Simulation summary

Task: estimate the HSE06 result for the oxygen vacancy (V_O) close to the interface of arsenic-terminated GaAs(001) with Al$_{2}$O$_{3}$ (2.5 Å into amorphous Al$_{2}$O$_{3}$ from interface 1, the upper As-terminated GaAs(001) face against Al$_{2}$O$_{3}$, site bonded to 3 Al) (remark: one site in one model; one charge is only metastable; this method missed its lab check; includes rebonding).
Answer: vertical level above valence band of GaAs (charge +1 to 0) 0.46 eV, relaxation energy after the vertical transition (charge +1 to 0) 1.16 eV and mass-weighted displacement ΔQ between the charge states (+1/0) 3.5 amu^½ Å

Q: What does HSE06 give for Ga on As's site near the interface of HfO2 on GaAs(110) (1.1 Å into the GaAs from interface 1, the upper (110) face of GaAs against HfO2, at a site bonded to 3 Ga + 1 Hf) (remark: one site in one model; not converged with the cell's size; this method missed its lab check)?
A: The vertical level above valence band of GaAs (charge -1 to -2) is 1.61 eV, the relaxation energy after the vertical transition (charge -1 to -2) is 0.57 eV, the vertical level above valence band of GaAs (charge -2 to -1) is 0.38 eV, the relaxation energy after the vertical transition (charge -2 to -1) is 0.66 eV and the mass-weighted displacement ΔQ between the charge states (-1/-2) is 5.9 amu^½ Å.